non-crystalline In–Ga–Zn oxide with [In]:[Ga]:[Zn] = 3:2:1, H atom (of a hydroxyl; nearest O at 0.978 and 1.79 Å; its O has Zn at 2.14 Å (which has 5 O), In at 2.18 Å (5 O), In at 2.36 Å (6 O), In at 2.50 Å (6 O)) at interstitial H (charge +1; as a hydroxyl; nearest metals In at 2.3 Å, In at 2.5 Å, In at 2.6 Å, Zn at 2.7 Å and In at 2.8 Å) by HSE06 on r2SCAN geometries (remark: such values missed their lab check, which had only other elements; a learned potential made the glass) → C_Q (e²qQ/h) of ²H 0.249 MHz, EFG asymmetry parameter η 0.07